Computed values

One P atom captured by the Zr monovacancy in orthorhombic ZrSi2 (Cmcm, No. 63) (P coordinated by 2 Si and 5 Zr, one Si atom displaced from its own site onto the Zr sublattice) was studied in DFT (r2SCAN), where its shortest P-Si distance equals 2.34 Å, its shortest P-Zr distance equals 2.71 Å and its distance of P from the nearest ideal Si site (a vacated one) equals 0.04 Å.